Computed values

Q: What does SevenNet-0 (machine-learned potential) give for Zn6Hg2S7Se (P3m1, No. 156) (+1% biaxial strain parallel to (11-20))?
A: The strain energy is 1.390 meV per atom and the mean biaxial stress (tension positive) is 0.996 GPa.

Task: estimate the SevenNet-l3i5 (machine-learned potential) result for ZrCdCSe (P3m1, No. 156) (+2% uniaxial deformation along [0001]).
Answer: strain energy 1.453 meV per atom and axial stress under uniaxial loading (tensile positive) 0.962 GPa